Q: What does LAK on r2SCAN geometries give for an O atom (bonded to 1 In, 1 Ga and 2 Zn; 2.77 Å from the defect) at interstitial H (charge -1; as a hydroxyl; nearest metals Zn at 2.4 Å, Zn at 2.6 Å, In at 2.8 Å, Zn at 3.2 Å and In at 3.3 Å) in amorphous InGaZnO4 of low density (5.53 g/cm³) (remark: such values missed their lab check; a learned potential made the glass; metals trap two of the electrons, and in HSE06 such forms are almost never as stable as charge +1; the sign means little, as η is near 1)?
A: The quadrupole coupling C_Q of ¹⁷O is -1.89 MHz.